Calculated properties

According to r²SCAN, cleavage fracture on (111) planes in CdS [F$\bar{4}$3m] (fracture surfaces ending in Cd and S layers respectively, originally 2.54 Å apart) has a rigid-body separation energy E$_{sep}$ at a crack opening of 0.15 Å of 0.058 J m-2, a rigid-body separation energy E$_{sep}$ at a crack opening of 0.3 Å of 0.192 J m-2, a rigid-body separation energy E$_{sep}$ at a crack opening of 0.45 Å of 0.364 J m-2, a rigid-body separation energy E$_{sep}$ at a crack opening of 0.6 Å of 0.551 J m-2, a rigid-body separation energy E$_{sep}$ at a crack opening of 0.8 Å of 0.801 J m-2 and a rigid-body separation energy E$_{sep}$ at a crack opening of 1.05 Å of 1.092 J m-2. According to r²SCAN, cleavage fracture on (10$\bar{1}$0) planes in Zr [P6$_{3}$/mmc] (cut across the 1.87 Å interlayer gap) (remark: r2SCAN probably overstates the clean faces' magnetism) has a rigid-body separation energy E$_{sep}$ at a crack opening of 0.15 Å of 0.059 J m-2, a rigid-body separation energy E$_{sep}$ at a crack opening of 0.3 Å of 0.216 J m-2, a rigid-body separation energy E$_{sep}$ at a crack opening of 0.45 Å of 0.429 J m-2, a rigid-body separation energy E$_{sep}$ at a crack opening of 0.6 Å of 0.674 J m-2, a rigid-body separation energy E$_{sep}$ at a crack opening of 0.8 Å of 1.023 J m-2 and a rigid-body separation energy E$_{sep}$ at a crack opening of 1.05 Å of 1.457 J m-2. According to r²SCAN, cleavage fracture on (111) planes in TiSrO$_{3}$ [Pm$\bar{3}$m] (cubic perovskite, a cut that splits one atomic plane's atoms between the two sides, O outermost on one side and Sr and O on the other) (remark: in r2SCAN the structure is unstable, or nearly so, even before it's strained; this cut was chosen for its relaxed work, and a flat one may break fewer bonds) has a rigid-body separation energy E$_{sep}$ at a crack opening of 0.15 Å of 0.150 J m-2, a rigid-body separation energy E$_{sep}$ at a crack opening of 0.3 Å of 0.519 J m-2, a rigid-body separation energy E$_{sep}$ at a crack opening of 0.45 Å of 1.002 J m-2, a rigid-body separation energy E$_{sep}$ at a crack opening of 0.6 Å of 1.529 J m-2, a rigid-body separation energy E$_{sep}$ at a crack opening of 0.8 Å of 2.216 J m-2 and a rigid-body separation energy E$_{sep}$ at a crack opening of 1.05 Å of 2.983 J m-2. At the r²SCAN level, cleavage fracture on (111) planes in Nb [Im$\bar{3}$m] (cut across the 0.95 Å interlayer gap) (remark: r2SCAN probably overstates the clean faces' magnetism) shows a rigid-body separation energy E$_{sep}$ at a crack opening of 0.15 Å of 0.078 J m-2, a rigid-body separation energy E$_{sep}$ at a crack opening of 0.3 Å of 0.286 J m-2, a rigid-body separation energy E$_{sep}$ at a crack opening of 0.45 Å of 0.599 J m-2, a rigid-body separation energy E$_{sep}$ at a crack opening of 0.6 Å of 0.985 J m-2, a rigid-body separation energy E$_{sep}$ at a crack opening of 0.8 Å of 1.565 J m-2 and a rigid-body separation energy E$_{sep}$ at a crack opening of 0.87 Å of 1.775 J m-2. At the r²SCAN level, (111) cleavage with P replacing Ir atoms at the fracture plane in Ir [Fm$\bar{3}$m] (P coverage 3.91 atoms nm⁻² or 1 per 4 primitive 1×1 cells, no net cell charge, cleavage through a 2.22 Å interlayer gap) shows a rigid-body separation energy E$_{sep}$ at a crack opening of 0.25 Å of 0.468 J m-2, a rigid-body separation energy E$_{sep}$ at a crack opening of 0.45 Å of 1.140 J m-2, a rigid-body separation energy E$_{sep}$ at a crack opening of 0.65 Å of 1.812 J m-2, a rigid-body separation energy E$_{sep}$ at a crack opening of 0.9 Å of 2.521 J m-2, a rigid-body separation energy E$_{sep}$ at a crack opening of 1.4 Å of 3.439 J m-2 and a rigid-body separation energy E$_{sep}$ at a crack opening of 2.2 Å of 4.032 J m-2. At the r²SCAN level, (0001) cleavage with Ta replacing Ru atoms at the fracture plane in Ru [P6$_{3}$/mmc] (tantalum sheet concentration 15.79/nm², equivalent to 1 in each primitive planar cell, neutral supercell, split at an interlayer distance of 2.13 Å) (remark: may be of another magnetic state) shows a rigid-body separation energy E$_{sep}$ at a crack opening of 2.2 Å of 5.257 J m-2 and a decohesion energy for complete rigid separation of 5.829 J m-2. At the r²SCAN level, cleavage fracture on (210) planes in TiC [Fm$\bar{3}$m] (interlayer spacing 0.97 Å at the cut, mixed Ti/C termination on both faces) shows a rigid-body separation energy E$_{sep}$ at a crack opening of 0.15 Å of 0.210 J m-2, a rigid-body separation energy E$_{sep}$ at a crack opening of 0.3 Å of 0.699 J m-2, a rigid-body separation energy E$_{sep}$ at a crack opening of 0.45 Å of 1.319 J m-2, a rigid-body separation energy E$_{sep}$ at a crack opening of 0.55 Å of 1.759 J m-2, a rigid-body separation energy E$_{sep}$ at a crack opening of 0.6 Å of 1.981 J m-2 and a rigid-body separation energy E$_{sep}$ at a crack opening of 0.8 Å of 2.837 J m-2. At the r²SCAN level, cleavage fracture on (10$\bar{1}$0) planes in Re [P6$_{3}$/mmc] (cut across the 1.59 Å interlayer gap) (remark: in r2SCAN the structure is unstable, or nearly so, even before it's strained) shows a rigid-body separation energy E$_{sep}$ at a crack opening of 0.15 Å of 0.220 J m-2, a rigid-body separation energy E$_{sep}$ at a crack opening of 0.3 Å of 0.733 J m-2, a rigid-body separation energy E$_{sep}$ at a crack opening of 0.45 Å of 1.354 J m-2, a rigid-body separation energy E$_{sep}$ at a crack opening of 0.5 Å of 1.562 J m-2, a rigid-body separation energy E$_{sep}$ at a crack opening of 0.6 Å of 1.978 J m-2 and a rigid-body separation energy E$_{sep}$ at a crack opening of 0.8 Å of 2.780 J m-2. According to r²SCAN, (111) cleavage through a layer of interstitial H in Cu [Fm$\bar{3}$m] (H coverage 2.01 atoms nm⁻² or 1 per 9 primitive 1×1 cells, no net cell charge, cleavage through a 2.06 Å interlayer gap) has a rigid-body separation energy E$_{sep}$ at a crack opening of 0.25 Å of 0.264 J m-2, a rigid-body separation energy E$_{sep}$ at a crack opening of 0.45 Å of 0.664 J m-2, a rigid-body separation energy E$_{sep}$ at a crack opening of 0.65 Å of 1.081 J m-2, a rigid-body separation energy E$_{sep}$ at a crack opening of 0.9 Å of 1.542 J m-2, a rigid-body separation energy E$_{sep}$ at a crack opening of 1.4 Å of 2.193 J m-2 and a rigid-body separation energy E$_{sep}$ at a crack opening of 2.2 Å of 2.692 J m-2. According to r²SCAN, (10$\bar{1}$0) cleavage with Cd replacing Al atoms at the fracture plane in AlN [P6$_{3}$mc] (hexagonal wurtzite, cadmium sheet concentration 1.62 atoms per nm² or 1 for every 4 primitive 2D cells, uncharged cell, split between atomic planes spaced 1.79 Å, each surface exposing both Al and N) has a rigid-body separation energy E$_{sep}$ at a crack opening of 0.25 Å of 0.539 J m-2, a rigid-body separation energy E$_{sep}$ at a crack opening of 0.45 Å of 1.325 J m-2, a rigid-body separation energy E$_{sep}$ at a crack opening of 0.65 Å of 2.133 J m-2, a rigid-body separation energy E$_{sep}$ at a crack opening of 0.9 Å of 3.024 J m-2, a rigid-body separation energy E$_{sep}$ at a crack opening of 1.4 Å of 4.252 J m-2 and a rigid-body separation energy E$_{sep}$ at a crack opening of 2.2 Å of 5.099 J m-2. At the r2SCAN+rVV10 level, cleavage on the (0001) plane of ZrS2 [P-3m1] (1T polytype, cut between atomic planes 2.97 Å apart, with S outermost on both sides) shows a rigid-body separation energy E$_{sep}$ at a crack opening of 0.15 Å of 0.007 J m-2, a rigid-body separation energy E$_{sep}$ at a crack opening of 0.3 Å of 0.022 J m-2, a rigid-body separation energy E$_{sep}$ at a crack opening of 0.45 Å of 0.042 J m-2, a rigid-body separation energy E$_{sep}$ at a crack opening of 0.6 Å of 0.064 J m-2, a rigid-body separation energy E$_{sep}$ at a crack opening of 0.64 Å of 0.070 J m-2 and a rigid-body separation energy E$_{sep}$ at a crack opening of 0.8 Å of 0.094 J m-2. According to r²SCAN, cleavage through a sheet of Al on Ta sites in the (10-10) plane of TaN [P-6m2] (WC-type structure, 2.95 Al per nm² or 1 per 4 primitive cells of the plane, neutral cell, cut between atomic planes 1.70 Å apart, with N outermost on one side and Ta on the other) (remark: r2SCAN probably overstates the clean faces' magnetism) has a rigid-body separation energy E$_{sep}$ at a crack opening of 2.2 Å of 5.138 J m-2 and a decohesion energy for complete rigid separation of 5.473 J m-2. According to r2SCAN+rVV10, cleavage fracture on (10$\bar{1}$0) planes in HfSe$_{2}$ [P$\bar{3}$m1] (1T, interplanar spacing at the cut 1.08 Å, Se outermost on both halves) has a rigid-body separation energy E$_{sep}$ at a crack opening of 0.15 Å of 0.061 J m-2, a rigid-body separation energy E$_{sep}$ at a crack opening of 0.3 Å of 0.208 J m-2, a rigid-body separation energy E$_{sep}$ at a crack opening of 0.45 Å of 0.399 J m-2, a rigid-body separation energy E$_{sep}$ at a crack opening of 0.56 Å of 0.550 J m-2, a rigid-body separation energy E$_{sep}$ at a crack opening of 0.6 Å of 0.605 J m-2 and a rigid-body separation energy E$_{sep}$ at a crack opening of 0.8 Å of 0.872 J m-2. According to r²SCAN, (10$\bar{1}$0) cleavage with Sc replacing Ga atoms at the fracture plane in GaN [P6$_{3}$mc] (hexagonal wurtzite, scandium sheet concentration 1.51 atoms per nm² or 1 for every 4 primitive 2D cells, uncharged cell, split between atomic planes spaced 1.84 Å, each surface exposing both Ga and N) has a rigid-body separation energy E$_{sep}$ at a crack opening of 0.25 Å of 0.476 J m-2, a rigid-body separation energy E$_{sep}$ at a crack opening of 0.45 Å of 1.156 J m-2, a rigid-body separation energy E$_{sep}$ at a crack opening of 0.65 Å of 1.857 J m-2, a rigid-body separation energy E$_{sep}$ at a crack opening of 0.9 Å of 2.625 J m-2, a rigid-body separation energy E$_{sep}$ at a crack opening of 1.4 Å of 3.656 J m-2 and a rigid-body separation energy E$_{sep}$ at a crack opening of 2.2 Å of 4.342 J m-2.